{"compound": "metal-insulator-metal stack (amorphous HfO₂, Ti₃AlC(001) electrodes)", "system": "Al atom (bonded to 7 Ti at 2.73 to 2.89 Å and 2 Hf at 2.76 to 3.02 Å; in the electrode's outer plane) in a stack", "method": "r²SCAN ΔSCF", "remark": "atoms' shifts narrowly missed their lab check; one small model of the interface; the stack's own moments are left out; the frozen core made Al's shifts 12% off in test molecules", "relative Al 2p binding energy (mean line inside the electrode set to zero) [eV]": -0.52}
{"compound": "the aqueous reaction H2O2 + Hf(OH)3(NHHf(OH)3) → Hf(OH)3(OOH) + Hf(OH)3(NH2)", "system": "undissociated molecules at 1 mol/L in pure water, no explicit solvent", "method": "r²SCAN-D4/SMD//B3LYP-D4", "remark": "checked against only a few measurements", "ΔG of reaction (25 °C) [kJ/mol]": -66.9}
{"compound": "Sc(OH)₂(H₂O)–OSc(OH)₂(H₂O) + H₃O⁺(aq) (Sc–O acid hydrolysis, Sc₂O₃ cluster model)", "system": "with 3 extra water molecules treated explicitly, 1 mol L⁻¹ etchant, via hydrolysis", "method": "LC-ωPBE-D3(BJ)/SMD//B3LYP-D4", "remark": "this method missed its lab check; the change with temperature is unreliable; the metal has fewer neighbors than in many solids, so may react far more easily than its film; the metal may hold too few waters; ωB97M-V's barriers on metals are below measured ones; forms with a further bridge, which can be much lower, were left out", "log10 of the Eyring rate constant per bond (s⁻¹) at 80 °C and 1 M etchant": 3.4, "log10 of the Eyring rate constant per bond (s⁻¹) at 160 °C and 1 M etchant": 4.6}
{"compound": "RuAl", "space_group": "Pm-3m", "system": "randomly placed interstitial C atoms, 2.8 per 100 lattice sites", "method": "LDA on PBEsol geometries", "g(E_F), electronic density of states per atom at the Fermi level [states/(eV atom)]": 0.70}